compound; space group; functional; enthalpy of formation [eV per atom]
cubic HfRu₃C; #221; r2SCAN; -0.40
monoclinic AcTcO₄Br; #12; r2SCAN; -2.27
monoclinic RbMnPuSe₃; #11; r2SCAN+rVV10; -1.52
tetragonal Na₂CrPN₄; #82; r2SCAN; -0.61
monoclinic LaCe₂YS₄; #10; r2SCAN; -2.34
La6SbAs3S2; C2/m; r2SCAN+rVV10; -1.99
NaMg4Os2H13; P63/mmc; r2SCAN; -0.40
rhombohedral Pb₃EuI₈; #166; r2SCAN+rVV10; -1.01
orthorhombic RbLi₂Be₂H₇; #62; r2SCAN; -0.34
Ti5MoFe4; P4/mmm; r2SCAN; -0.16
orthorhombic CePd₂In₄; #62; r2SCAN; -0.66
triclinic C₁₂H₁₄N₂O₁₀U; #2; r2SCAN+rVV10; -0.78
CuMn3I8; C2/m; r2SCAN+U+rVV10; -0.65
tetragonal Hf₄CoRh₃; #139; r2SCAN; -0.76
monoclinic K₂PuSe₃; #12; r2SCAN+rVV10; -1.61
monoclinic Rb₃Na₂LiI₆; #12; r2SCAN+rVV10; -1.54